DFT results

[one-shot HSE06 on r2SCAN+rVV10 orbitals and geometries] M-phase (P21/c) ZrO2 (001) film with 8 layers of metal ions and vacuum on both sides, 2 H2O(ads) per side per cell, cell area 27 Å² (remark: not checked against measurements; sensitive to the arrangement of H; the k-mesh can miss a band edge): mean IE of the two faces = 7.17 eV, depth of the conduction band minimum below the vacuum level, averaged over both faces = 1.81 eV, theoretical Eg (counting any surface states) = 5.37 eV
[r2SCAN+rVV10] a free-standing (110) film of 6 cation layers cut from tetragonal (P42/nmc) HfO2, indexed on a 3.6 × 3.6 × 5.2 Å cell, in-plane lattice relaxed, with areas as cut, bare, held to its symmetry (remark: not checked against measurements; keeps its phase only while its symmetry is held; the k-mesh can miss a band edge): mean IE of the two faces = 7.73 eV, depth of the conduction band minimum below the vacuum level, averaged over both faces = 3.65 eV, theoretical Eg (counting any surface states) = 4.08 eV
[r2SCAN+rVV10] free-standing Hf0.5Zr0.5O2 slab (parent phase: polar orthorhombic Pca21, orientation: (100), cation layers: 6), clean slab, biaxial strain of +1.5%, polar axis along c, alternating Hf/Zr layers (remark: the same calculation in HSE06 missed its lab check; it may have no barrier to the lower form; only metastable; the k-mesh can miss a band edge): ionisation energy I from bulk Ev at the surface with positive bound charge = 7.70 eV, ionisation potential from the bulk valence band maximum at the negatively polarised face = 7.87 eV
[r2SCAN+rVV10] C2/m β-Ga2O3 as a free-standing (-201) film of 6 cation layers, indices based on a 12.2 × 3.0 × 5.8 Å unit cell, 2×1 supercell, coverage of 6 H2O per 45 Å² on each side (remark: not checked against measurements; some molecules are loosely bound and turn easily; sensitive to the arrangement of H; the k-mesh can miss a band edge): mean IE of the two faces = 7.09 eV, depth of the conduction band minimum below the vacuum level, averaged over both faces = 3.75 eV, theoretical Eg (counting any surface states) = 3.35 eV
[one-shot HSE06 on r2SCAN+rVV10 orbitals and geometries] a free-standing (100) film of 6 cation layers cut from rock salt (Fm-3m) GaN, bare (remark: not checked against measurements; the k-mesh can miss a band edge): mean IE of the two faces = 5.28 eV, depth of the conduction band minimum below the vacuum level, averaged over both faces = 3.97 eV, theoretical Eg (counting any surface states) = 1.32 eV
[one-shot HSE06 on r2SCAN+rVV10 orbitals and geometries] unsupported MgO(110) film (NaCl structure, Fm-3m, 10 cation layers), nothing adsorbed on either face (remark: not checked against measurements; the k-mesh can miss a band edge): mean IE of the two faces = 5.70 eV, depth of the conduction band minimum below the vacuum level, averaged over both faces = 2.11 eV, theoretical Eg (counting any surface states) = 3.59 eV
[r2SCAN+rVV10] freestanding (110)-oriented rutile GeO2 (P42/mnm) film 4 cation layers thick, (2×1) cell, 1 H2O(ads)/36 Å² on each side (remark: the same calculation in HSE06 missed its lab check; sensitive to the arrangement of H; the k-mesh can miss a band edge): average bulk-referenced IP of the two surfaces = 7.37 eV
[HSE06 on r2SCAN+rVV10 geometries] a free-standing (100) film of 2 cation layers cut from body-centred tetragonal (P42/mnm) ZnO, indexed on a 5.5 × 5.5 × 3.3 Å cell, bare (remark: this method missed its lab check; the k-mesh can miss a band edge): average bulk-referenced IP of the two surfaces = 6.55 eV
[r2SCAN+rVV10] freestanding (001)-oriented rutile TiO2 (P42/mnm) film 7 cation layers thick, nothing adsorbed on either face (remark: the same calculation in HSE06 missed its lab check; the k-mesh can miss a band edge): average bulk-referenced IP of the two surfaces = 5.72 eV
[r2SCAN+rVV10] free-standing HfO2 slab (parent phase: polar orthorhombic Pca21, orientation: (001), cation layers: 6), polar axis c, 1×2 cell, with 2 × (OH⁻ added on the positive face and H⁺ added on the negative face), doped with 1 La for Hf and 1 F for O per 52 Å² cell, dopants in the middle layers (remark: not checked against measurements; sensitive to the arrangement of H; the k-mesh can miss a band edge): ionization energy I at the face with positive polarization charge = 6.92 eV, E_vac − E_VBM at the negative polar surface = 6.96 eV, χ (P⁺ surface) = 2.63 eV, Eea (negatively polarised face) = 2.68 eV, theoretical Eg (counting any surface states) = 4.29 eV
[r2SCAN+rVV10] a free-standing (01-11) film of 6 cation layers cut from hexagonal (P-3m1) La2O3, indexed on a 3.9 × 3.9 × 6.1 Å cell, at -2% biaxial strain, bare (remark: the same calculation in HSE06 missed its lab check; the k-mesh can miss a band edge): average bulk-referenced IP of the two surfaces = 5.39 eV
[r2SCAN+rVV10] free-standing (110) film of 8 cation layers cut from zinc blende (F-43m) AlN, indexed with a = 4.4 Å, b = 4.4 Å, c = 4.4 Å, no adsorbates (remark: the same calculation in HSE06 missed its lab check; the k-mesh can miss a band edge): average bulk-referenced IP of the two surfaces = 6.47 eV